Calculated properties

r2SCAN run on Mg interface diffusion at the Cu(111) ∥ β-Si3N4(0001) CSL interface, 9:1 surface unit cells, twist angle 0°, in-plane strain in Si3N4 of -0.3% and -0.3% (remark: this method missed its lab check; an idealized interface; may depend on the cell's width) finished: relative energy of the Mg interstitial or interstitialcy, referenced to the most stable Mg state there = 0.43 eV